Simulation summary

Task: estimate the DFT (r2SCAN) result for rhombohedral Co3PtGa5 (#160).
Answer: bulk modulus 152 GPa

Q: What does DFT (r2SCAN) give for orthorhombic Ta2Mo4C3N3 (#25)?
A: The bulk modulus is 366 GPa.

Q: What does DFT (r2SCAN) give for tetragonal ZnAl2SnP4 (#82)?
A: The bulk modulus is 82 GPa.

Q: What does r2SCAN+U give for orthorhombic PdRh3Mo2O12 (#35)?
A: The bulk modulus is 255 GPa.

Q: What does r2SCAN+D4 give for trigonal Li4Zn2P2S (#164)?
A: The bulk modulus is 57 GPa.

Task: estimate the DFT (r2SCAN) result for monoclinic Rb2NaBiF6 (#14).
Answer: bulk modulus 38 GPa

Q: What does DFT (LDA) give for U4WMo (P6/mmm)?
A: The bulk modulus is 212 GPa.

Task: estimate the r2SCAN+U result for orthorhombic BiNiO3 (bismuth nickel oxide) (#19).
Answer: bulk modulus 128 GPa

Task: estimate the DFT (r2SCAN) result for monoclinic CsRb5BaSi8O20 (#6).
Answer: bulk modulus 45 GPa

Task: estimate the r2SCAN+rVV10 result for trigonal InGeSe3 (#162).
Answer: bulk modulus 32 GPa

Task: estimate the DFT (r2SCAN) result for Ta3B2 (Cmmm).
Answer: bulk modulus 276 GPa

Task: estimate the DFT (r2SCAN) result for Fe2Al3Si (Fd-3m).
Answer: bulk modulus 135 GPa

Task: estimate the DFT-PBEsol result for tetragonal K4AgAu (#97).
Answer: bulk modulus 14 GPa

Q: What does DFT (r2SCAN) give for tetragonal BaPb14Ti16SnO48 (#99)?
A: The bulk modulus is 71 GPa.

Q: What does r2SCAN+rVV10 give for Cs4RbInPb8 (R-3m)?
A: The bulk modulus is 14 GPa.

Q: What does r2SCAN+rVV10 give for ScMgSb (P4/nmm)?
A: The bulk modulus is 59 GPa.

Task: estimate the r2SCAN+U result for delafossite silver iron oxide (#166).
Answer: bulk modulus 149 GPa

Q: What does DFT (r2SCAN) give for rhombohedral TiMo2C3 (#166)?
A: The bulk modulus is 331 GPa.

Q: What does r2SCAN+U give for CaThV2O8 (I-4)?
A: The bulk modulus is 129 GPa.

Q: What does r2SCAN+rVV10 give for scheelite-type sodium rhenate(VII)?
A: The bulk modulus is 38 GPa.

Task: estimate the r2SCAN+rVV10 result for trigonal ordered WSe1.5S0.5 (#156).
Answer: bulk modulus 55 GPa

Q: What does DFT (r2SCAN) give for monoclinic Dy6ZnTiO12 (#8)?
A: The bulk modulus is 148 GPa.

Q: What does DFT (r2SCAN) give for rhombohedral Sc2HfB4N (#166)?
A: The bulk modulus is 218 GPa.

Q: What does DFT-PBEsol give for cubic ScZr6NbN8 (#225)?
A: The bulk modulus is 272 GPa.

Q: What does DFT (r2SCAN) give for orthorhombic ScZr2C3 (#71)?
A: The bulk modulus is 204 GPa.

Task: estimate the r2SCAN+rVV10 result for triclinic BeSi7B55As7 (#1).
Answer: bulk modulus 179 GPa

Task: estimate the DFT (r2SCAN) result for Fe2Cr3O12 (P21/c).
Answer: bulk modulus 27 GPa

Task: estimate the DFT (r2SCAN) result for hexagonal Sc2Tc3Si (#194).
Answer: bulk modulus 184 GPa

Q: What does DFT (r2SCAN) give for Ni3GaH (Pm-3m)?
A: The bulk modulus is 206 GPa.

Task: estimate the DFT (r2SCAN) result for cubic ZnBe31O32 (#215).
Answer: bulk modulus 222 GPa

Task: estimate the DFT (r2SCAN) result for cubic Bi4Ti3O12 (BIT) (#220).
Answer: bulk modulus 44 GPa

Q: What does DFT (r2SCAN) give for tetragonal Tb2Rh5P2 (#123)?
A: The bulk modulus is 160 GPa.